Simulation summary

r2SCAN+rVV10 run on As2O5 (space group No. 62) finished: calculated least direct gap = 1.75 eV
DFT (r2SCAN) run on Nd2O2(CO3) (space group Cmcm) finished: formation energy = -2.97 eV per atom
rev-vdW-DF2 run on tetradymite-type Bi2Te2Se finished: volume = 32.9 Å³ per atom
DFT (r2SCAN) run on Ti6Sn3N4 (space group No. 187) finished: net magnetic moment = 0.00 μB per atom
DFT (r2SCAN) run on Ni2Rh2As5(10-12) slab (space group No. 187), nonmagnetic calculation finished: surface energy = 0.90 J/m²
DFT (r2SCAN) run on Ba4GeO3(103) slab (space group No. 11) (remark: on (103), nearest to O) finished: barrier to splitting adsorbed NH3 in r2SCAN = 0.45 eV, transition-state energy for splitting NH3 in r2SCAN = -0.35 eV, energy of NH3's fragments side by side in r2SCAN = -0.62 eV
DFT (r2SCAN) run on PmN (space group Fm-3m) finished: volume = 16.6 Å³ per atom
the study of a defect (r2SCAN+rVV10, against HSE06's band edges) run on ZrSnO3 (space group No. 14), N atom occupying an O lattice site (N(O)) finished: defect's formation energy in mid-gap, under the growth that favours it = 1.28 eV
DFT (r2SCAN) run on Fe2Pd2PtAl(111) slab (space group No. 10) finished: surface energy = 1.64 J/m²
hybrid DFT (HSE06) run on BaPbO2 (space group No. 14) finished: calculated band gap = 2.87 eV
r2SCAN+rVV10 run on Nd2B2C2TeSe (space group No. 41) finished: formation energy = -0.98 eV per atom
hybrid DFT (HSE06) run on Ga2BAs3 (space group No. 36) finished: calculated band gap = 1.52 eV
r2SCAN+rVV10 run on Cd13TeS12 (space group R-3), (3-1-21) surface finished: surface energy = 0.57 J/m²
DFT (r2SCAN) run on Ni26Pt5AuGe29Si2B (space group No. 6) finished: shear modulus = 69 GPa, Young's modulus = 179 GPa
evGW0 from r2SCAN run on CaIn2O4 (space group No. 227) finished: least direct gap by evGW0 = 4.25 eV [experiment: CaIn2O4 (Pnma): band gap 3.2 eV (powder, approximate, RuO2-loaded photocatalyst)]
DFT (r2SCAN) run on LiFe2Ir4Ga (space group P4/mmm) finished: net magnetic moment = 1.09 μB per atom